DFT results

monoclinic barium dititanate (space group C2) was studied in r²SCAN, where its self-trapped hole (STH) binding energy equals 0.68 eV and its energy of the self-trapped hole level above the valence band maximum equals 1.75 eV.
tetragonal Ni₂Rh₂Ga₃Sn₂ (space group P4/nmm) was studied in r²SCAN, where its ρ equals 9.25 g/cm³, its energy relative to competing phases equals 133 meV/atom, its crystal binding energy relative to isolated atoms equals 4.26 eV atom⁻¹ and its DOS(E_F) equals 0.40 per eV per atom.